Ru(EtCp)2 adsorbed on hydroxylated monoclinic HfO2(001), with 7.6 bridging OH per nm², molecular adsorbate, areal density 0.95 nm⁻² / r²SCAN+rVV10 / shortest nonbonded distance from adsorbate Ru to surface H: 2.58 Å / largest change in Ru-C bond length on adsorption: 0.026 Å